Calculated properties

With DFT (PBEsol), we obtain for monoclinic Ca₃La₆B₂CSn₃ (#12) a volume of 27.1 Å³/atom. With PET-OMat-S (machine-learned potential), we obtain for Lu2Au2In (P4/mbm) a volume of 22.5 Å³/atom. Calculations on cubic TaNbW₂ (#225) with PET-OMAD-S (machine-learned potential) yield a volume of 16.5 Å³/atom. With DFT (PBEsol), we obtain for orthorhombic MgAu₅Al₂ (#65) (remark: doubtful: it relaxed to a cell whose proportions differ from the given one's by over 8%) a volume of 16.6 Å³/atom.